diamond cubic Si [Fd-3m] by PBEsol → B0 94 GPa; vs observed: bulk modulus 99 GPa (diamond)
NiCu3As2 [P-4m2] by MACE-MPA-0 (machine-learned potential) → lowest optical-branch frequency at the BZ center (negative for an imaginary mode) 62.81 cm⁻¹
Li2SnGa2As [P3m1] by PBEsol → density of states within about 0.2 eV of the Fermi energy 0.292 states/eV per atom
Rh2AgCu3 [Pm, monoclinic] by r2SCAN → calculated bandgap 0.0 eV